Simulation summary

InGaZnO4 [P2/m], Ag_Ga, Ga and Zn ordered in rows, charge +1, spin 1/2, about Cs symmetry, nucleus: In with 6 O at 2.13 to 2.23 Å, 4.86 Å from the atom with the most spin, mean of 2 alike by r²SCAN on HSE06 geometries -> Voronoi spin population of the atom 0.000 electrons
m-HfO2, (H_i + H_i) complex, most stable geometry for each charge state by HSE06 (remark: it may have changed its form; not checked against measurements) -> change in defect formation energy at +2% biaxial strain in the (001) plane for charge state 0 -142 meV
F-43m SiGe host with nitrogen incorporated at 3.7% of the germanium lattice positions (8.7×10²⁰ cm⁻³), ordered alloy at its undoped r2SCAN lattice constants, regularly spaced neutral dopants with local 3m symmetry by r²SCAN (remark: not checked against measurements; another form is close in energy, and other methods may prefer it) -> average first-shell distance around nitrogen 2.192 Å, d_min(N–NN) 1.859 Å, longest bond distance from N to its first coordination shell 3.192 Å, distance of N from the ideal lattice position 0.59 Å, supercell magnetic moment per dopant atom 0.97 μB, average bond length of the replaced host atom before doping 2.402 Å
vacancy left by removing one Ru atom from the hcp Ru(10-10) surface, in a larger cell of 165 sites, ideal cut, lowest-energy termination by RPBE (remark: not checked against measurements) -> formation energy E_f, bulk reference 0.93 eV
Ir [Fm-3m], under a sustained equitriaxial tensile stress of 2 GPa by r²SCAN -> lattice parameter a 3.850 Å
Mo(110) with adsorbed AlH3Br by rev-vdW-DF2 (remark: a bond is so stretched that an adsorbate may be little more than its pieces; some starts fell apart, so it may be short-lived) -> net Bader charge of the adsorbate -0.81 e, adsorption-induced work function shift Δφ for a surface area of 1.12 nm² per adsorbate -0.09 eV, highest harmonic wavenumber of the adsorbate 1886 cm^-1
W [Im-3m], shear plane (110), shear direction [1-11], remaining stresses zero by r²SCAN -> separation of the neighboring tungsten atoms pulled apart most when sheared to 0% strain 3.167 Å, separation of the neighboring tungsten atoms pulled apart most when sheared to 1.4% strain 3.184 Å, separation of the neighboring tungsten atoms pulled apart most when sheared to 3.5% strain 3.212 Å, separation of the neighboring tungsten atoms pulled apart most when sheared to 7% strain 3.261 Å, separation of the neighboring tungsten atoms pulled apart most when sheared to 10.5% strain 3.312 Å, separation of the neighboring tungsten atoms pulled apart most when sheared to 14% strain 3.366 Å
amorphous SiO2 surface at a coverage of 4.1 OH per nm², C atom (in a molecule with no bond to the surface; bonded to 3 H and Si; one of 3 alike) of intact adsorbed trimethyl(pyrrolidino)silane, adsorbate coverage of 0.69 per nm² by PBEsol ΔSCF on r²SCAN+rVV10 geometries (remark: its lab check passed, but had no case like this; one small patch, and a learned potential made the glass; the surface is metastable, as it has a lower form; at best metastable, as a reacted form is lower) -> C 1s BE (vs. E_vac of the adsorbate-free surface, one-point calibration to experiment) 290.06 eV
O vacancy plus added NH near the interface between amorphous HfO2 and the amorphous In2O3 beneath it, depth in a-HfO2 = 1.0 Å, relative to interface 1 by HISS (remark: one site in one model; not checked against measurements) -> free-radical NH binding energy (positive for binding), total charge 0 unchanged 5.41 eV
gaseous bis(cyclopentadienyl)dimethylhafnium (HfCp2Me2), C atom (bonded to 3 H and Hf; one of 2 alike), molecule in vacuo by r²SCAN on r²SCAN+rVV10 geometries -> net Bader charge of the carbon atom in the ground state -0.43 e, q_Bader(C) with the core hole (hole charge included) -1.20 e
NH2/NH-terminated β-Si3N4(0001) (6.0 NH2 nm⁻², 6.0 NH nm⁻²), band of the symmetric Si-Cl stretch of Cl bonded to Si (mixed with the skeletal bend at Si bonded to C, two Cl and N; one mode per cell) at the reacting site after the step N-H* + Si(nPr)Cl3 → N-Si(nPr)Cl2* + HCl, simulation cell of 1.5 nm² by rev-vdW-DF2 (remark: the product may have lower forms) -> average interatomic distance in the bonds that stretch 2.090 Å
MgO in the rock-salt structure with Be occupying 4 of the 16 Mg sites in the cell, one quasi-random cell, (111) film clamped to the lattice of VN, space group P1, pseudocubic axes a ≤ b ≤ c by r²SCAN+rVV10 (remark: not checked against measurements; for one orientation of the dopants; includes local shifts around the defects) -> site-averaged Mg polar displacement δ_a 0.031 Å, mean Mg polar displacement along the b axis 0.042 Å, average polar displacement of Mg along c 0.018 Å, formal-charge ionic polarization 37.8 μC/cm2
Ru adatom on pseudomorphic 2 ML Zn/Cu(111) by r²SCAN+rVV10 (remark: this method missed its lab check on metal adatoms; the adatom is metastable, as it's lower once it enters or rearranges the surface; functionals disagree on its spin; the added element's arrangement is assumed) -> E_b of the adatom relative to the free atom (negative = bound) -3.587 eV
O dangling bond (backed by one Si) near the interface of SiO2 on the polar faces of 4H-SiC, 3.3 Å into the amorphous SiO2 from interface 1, the Si face, (0001), of 4H-SiC against SiO2, total charge 0, reaction: O-H + H′2 → O-H′ + HH′ by r²SCAN (remark: one path at one site in one model; the same calculation in HSE06 missed its lab check) -> ΔE‡ (forward) 3.08 eV, energy of the transition state relative to the final state 3.13 eV, ΔE = E_final − E_initial -0.05 eV
Si3N4/Al0.25Ga0.75N stack with interfaces on the polar Al0.25Ga0.75N faces, model's only N atom bonded to two Al and one Ga in the Al0.25Ga0.75N in a stack by PBEsol on HSE06 geometries (remark: atoms' shifts narrowly missed their lab check; one small model of the interface) -> initial-state N 1s binding-energy shift (relative to the mean line inside the Al0.25Ga0.75N) -1.54 eV
rutile SnO2 [P42/mnm], Ba on Sn's site, with the pure elements as reservoirs by rev-vdW-DF2 with HSE06 band edges (remark: not checked against measurements) -> formation energy with the Fermi level at midgap 4.48 eV, defect charge state q (E_F at midgap) -1 e
*SiH3F → *SiH2F + *H on Mo5Si3(110) (Si-terminated) by RPBE//rev-vdW-DF2 (remark: the barrier may be too low, as DFT didn't follow the whole path; it probably has a faster way to split) -> reaction barrier measured from the adsorbed reactant 0.02 eV, transition-state energy referenced to the vapor-phase reactant -0.61 eV
IrIn3 [Pnma], r²SCAN geometry, c < a < b setting by r²SCAN -> ballistic conductance per unit area across the (001) plane 0.362 ×10¹⁵ S/m², ballistic conductance per unit area across the (100) plane 0.349 ×10¹⁵ S/m², ballistic conductance per unit area across the (010) plane 0.371 ×10¹⁵ S/m², ballistic conductance per unit area across the (110) plane 0.336 ×10¹⁵ S/m², ballistic conductance per unit area across the (101) plane 0.344 ×10¹⁵ S/m², ballistic conductance per unit area across the (011) plane 0.351 ×10¹⁵ S/m²
β-Ga2O3 (010), clean surface, reaction Ga(CH3COO)2* + CH3COOH(g) → Ga(CH3COO)3* + H* (on O) at a top Ga atom (originally bonded to 3 O), cell area 1.37 nm² by RPBE//r²SCAN+rVV10 (remark: not checked against measurements; a state may be metastable; the surface is metastable, as it has a lower form) -> ΔE_rxn for the ligand-uptake step -1.21 eV
intermediate in the aqueous cleavage of the Si-O bond of Si(OH)3-OCH3 (a cluster model of deposited SiO2) by HF with H3O⁺, 3 further explicit waters, etchant at 1 mol/L, its parts already together, associative path; at this point: adduct by ωB97M-V/SMD//B3LYP-D4 -> Wiberg bond order between the central Si and the leaving O 0.36, intrinsic atomic orbital partial charge on the central silicon atom 1.93 e, leaving O atom charge (IAO) -0.57 e, Wiberg bond index of the newly formed Si–F bond 0.54
Li2Ca2Ta3O10 [I4/mmm], relaxed using the r2SCAN functional by r²SCAN -> ballistic conductance per unit area across the (001) plane 0.0139 ×10¹⁵ S/m², ballistic conductance per unit area across the (100) plane 0.219 ×10¹⁵ S/m², ballistic conductance per unit area across the (110) plane 0.216 ×10¹⁵ S/m², ballistic conductance per unit area across the (101) plane 0.216 ×10¹⁵ S/m², ballistic conductance per unit area across the (111) plane 0.215 ×10¹⁵ S/m²
amorphous In-Ga-Zn-O (In:Ga:Zn = 1:3:6), O atom (bonded to 1 In and 3 Zn at 1.95 to 2.07 Å), pristine, quenched model 1 by HSE06 on r²SCAN geometries (remark: such values missed their lab check; a learned potential made the glass) -> NQCC C_Q for ¹⁷O -3.78 MHz
AlF3 on Al/Co-terminated CoAl(110) by rev-vdW-DF2 (remark: this method missed its lab check) -> E_ads (negative if bound) -1.86 eV, formation energy, ΔE_form, using solid Al, HF gas and H2 gas as references -5.58 eV
Si(100) 2×1 with both atoms of every dimer bearing one Cl, etch step (*Si)SiCl3 → *SiCl + SiCl2(g) (SiCl2 leaving; once the site has reacted with 2 Cl2; Ge in place of one of the site's Si neighbours), cell area 1.18 nm² by r²SCAN+rVV10 (remark: includes the strain of a crowded layer) -> equilibrium length of the newly formed Si-Cl bond in the optimized product structure 2.17 Å